Calculated properties

CdSiO$_3$ (cadmium metasilicate) [No. 15] (at p = 2 GPa) was studied in DFT (PBE), where its relative enthalpy ΔH vs. the Pmn21 polymorph equals -218.6 meV atom⁻¹.